We ran LAK on monoclinic Zr₂Ru₃NiSiGe₂ in Pm (remark: doubtful: it includes the strain energy of another functional's geometry) and found that its ΔE_mix vs. Amm2 Zr₂Ru₃NiSi₃ and Amm2 Zr₂Ru₃NiGe₃ is 7.348 meV per atom.